compound, symmetry, case, functional, remark, result
hexagonal MoN2Ti(10-12) surface, P63/mmc, -, r2SCAN, -, work function 4.18 eV
monoclinic Ge2NaO6Sc, C2/c, -, HSE06, -, theoretical smallest valence-to-conduction band separation at the same k-point 5.70 eV; theoretical energy gap including spin-orbit interaction 5.63 eV
Sc2Si, Pnma, -, optB86b-vdW, -, crystallographic density Dx 3.40 g cm⁻³; energy relative to competing phases 54 meV per atom; density of states at the Fermi level 0.56 per eV per atom
orthorhombic Fe3Zn, Cmmm, -, r2SCAN, the magnetic order is undecided, net magnetization 0.00 Bohr magnetons per atom
triclinic C4Mn3NaO12, P-1, -, r2SCAN+U, -, volume per atom 10.3 Å3/atom
tetragonal Ga5Zr4(101) surface, I4/mmm, -, r2SCAN, -, work function 4.00 eV
cubic Re2Sc, Fd-3m, -, "the Boltzmann equation for a metal (on r2SCAN's electron-phonon coupling, with PBEsol's spin-orbit correction)", -, "conduction-electron mean free path at 300 K calculated with r2SCAN plus any correction for spin-orbit interaction 7.7 nm; resistivity due to phonon scattering at 300 K, calculated with the r2SCAN functional and any correction for spin-orbit interaction 16.28 uOhm cm; electrical resistivity of a square nanowire 8 nm wide at 300 K (r2SCAN, with any SOC correction) 30.6 uOhm cm; Drude momentum relaxation time of electrons at 300 K in r2SCAN, with any spin-orbit coupling correction included 11.1 fs; electrical resistivity anisotropy ratio (max/min) 1.00; smallest principal value of the phonon-limited resistivity tensor at 300 K 16.28 uOhm cm"
rhombohedral Al2BaO7Sb2, R32, -, r2SCAN, -, crystallographic density Dx 4.39 g cm⁻³; energy relative to competing phases 2 meV per atom; atomization energy per atom 5.40 eV atom⁻¹
hcp Ag, -, -, r2SCAN, -, "product λ⟨ω²⟩ of EPC constant and mean square phonon frequency 27.1 meV²; logarithmic moment ω_log of the Eliashberg spectral function at the r2SCAN level, after any spin-orbit correction 11.9 meV"
monoclinic GeLa4SbTe2, P2/m, -, r2SCAN+rVV10, -, net magnetization 0.00 Bohr magnetons per atom
orthorhombic Ca2HfO4, Pbam, -, "r2SCAN, of the electrons alone, at long wavelengths", -, birefringence 0.081; refraction index 1.934
orthorhombic AsGe2Hg2P3, Cmm2, -, HSE06+D3, -, theoretical VBM–CBM gap 0.00 eV
orthorhombic LaO9Sb3, Cmcm, -, r2SCAN, -, theoretical VBM–CBM gap 2.45 eV
Fe3Ni2, P4/mmm, (105) surface, r2SCAN, -, work function 4.88 eV
tetragonal CuNbSi2, P4/nmm, -, "phonons alone in r2SCAN, at 300 K", -, "conduction-electron mean free path at 300 K calculated with r2SCAN plus any correction for spin-orbit interaction 19.3 nm; resistivity due to phonon scattering at 300 K, calculated with the r2SCAN functional and any correction for spin-orbit interaction 26.40 uOhm cm"
cubic FeZn7, Fm-3m, -, r2SCAN, -, net magnetization 0.31 Bohr magnetons per atom
rhombohedral CdHgSTe, R3m, -, Boltzmann equation in r2SCAN+rVV10, -, mean relative spectral width of the phonon modes at 300 K from Boltzmann transport theory at the r²SCAN level 10.27 %
ScInO3, P63cm, -, perturbation theory (r2SCAN), -, ε∞ (AMSET input) 4.4
Bi2OF4, C2/c, (510) surface, r2SCAN, -, surface energy γ 0.37 J/m2
rhombohedral F6SbTl, R-3, -, DD-RSH-CAM with spin-orbit coupling, -, theoretical excess of the smallest direct bandgap over the fundamental bandgap at the DD-RSH-CAM level 0.25 eV
LaAu4Sn12, Im-3, -, "Eliashberg theory (on r2SCAN's linear response, with PBEsol's spin-orbit correction)", -, "Sommerfeld coefficient γ (r2SCAN, SOC-corrected where applicable) 16.63 mJ/(mol K²); superconducting transition temperature from anisotropic Eliashberg theory in r2SCAN, including any correction for spin-orbit coupling 0.2 K; electron-phonon mass enhancement parameter λ 0.42; isotropic Eliashberg Tc 0.2 K; London magnetic penetration depth of the defect-free crystal (r2SCAN plus any SOC correction) 91 nm; coherence length ξ of the defect-free superconductor from r2SCAN, with any correction for spin-orbit interaction 2639 nm"
Cu2CdGeTe2S2, C2, -, r2SCAN, -, "max. principal κL (300 K, BTE, r2SCAN) 3.92 W/(m K)"
tetragonal Ag2AlInTe4, I-4, -, HSE06, -, theoretical smallest valence-to-conduction band separation at the same k-point 1.52 eV
tetragonal CSi3, P-4m2, -, "r2SCAN, quasi-harmonic to first order", -, r²SCAN orientation-averaged coefficient of linear thermal expansion at 300 K 3.0 ×10⁻⁶ K⁻¹; linear thermal expansivity α averaged from 300 K to 1000 K using the r2SCAN meta-GGA 4.4 ×10⁻⁶ K⁻¹; average Grüneisen parameter at 300 K (r2SCAN) 0.58; thermal pressure coefficient αK_T at 300 K calculated with r²SCAN 1.17 MPa/K